Formula & Space group & Theory & Lowest zone-center optical phonon frequency (negative if imaginary) [1/cm] \\
\hline
TaPd2 & I4/mmm & N12 & 125.6 \\
Ba2Rh & P63mc & hybrid DFT (HSE06) & 10.77 \\